{"compound": "Hf₂ZrTiSi₄", "space_group": "Pm", "system": "biaxially strained by +4.5% in the (001) plane, cell otherwise fixed", "method": "LDA", "density of states within about 0.2 eV of the Fermi level [states/eV per atom]": 0.312}
{"compound": "Au₂Cu", "space_group": "P3̄m1", "system": "(0001) in-plane biaxial strain of +1.5%", "method": "GGA-PBEsol", "density of states within about 0.2 eV of the Fermi level [states/eV per atom]": 0.296, "mean Fermi velocity [10⁵ m/s]": 11.05}
{"compound": "YFe₂", "space_group": "Fd3̄m", "method": "GGA-PBEsol", "density of states within about 0.2 eV of the Fermi level [states/eV per atom]": 0.944, "spin polarisation near the Fermi level [%]": 3.18, "largest spin moment on one atom [μB]": 1.719, "experiment": "ordered moment 1.77 μB (cubic, for Fe, from net magnetization and neutron Y moment)"}
{"compound": "Mn3Co", "space_group": "P4/mmm", "method": "GGA-PBEsol", "remark": "doubtful", "density of states within about 0.2 eV of the Fermi level [states/eV per atom]": 1.092, "mean Fermi velocity [10⁵ m/s]": 2.130, "spin polarisation near the Fermi level [%]": 70.73, "largest spin moment on one atom [μB]": 2.562}
{"compound": "AlB2-type HfB₂", "space_group": "P6/mmm", "method": "GGA-PBE", "density of states within about 0.2 eV of the Fermi level [states/eV per atom]": 0.099, "shear modulus (Hill average) [GPa]": 247.4, "Young's modulus (Hill average) [GPa]": 558.4, "elastic constant C11 [GPa]": 602.9, "elastic constant C12 [GPa]": 60.24, "elastic constant C13 [GPa]": 120.2, "experiment": "shear modulus 228 GPa, Young's modulus 480 GPa (hexagonal)"}
{"compound": "Ni₂Ga", "space_group": "P6₃/mmc", "method": "GGA-PBE", "remark": "doubtful", "density of states within about 0.2 eV of the Fermi level [states/eV per atom]": 0.503}
{"compound": "HfTi₃Si₄", "space_group": "Pmmm", "system": "(001) in-plane biaxial strain of +1.5%", "method": "r²SCAN", "density of states within about 0.2 eV of the Fermi level [states/eV per atom]": 0.531, "energy relative to the unstrained cell [meV/atom]": 3.928, "mean in-plane stress, positive in tension [GPa]": 2.782}
{"compound": "omega-phase Ti", "system": "(101̄0) in-plane biaxial strain of +1%", "method": "LDA", "density of states within about 0.2 eV of the Fermi level [states/eV per atom]": 1.026}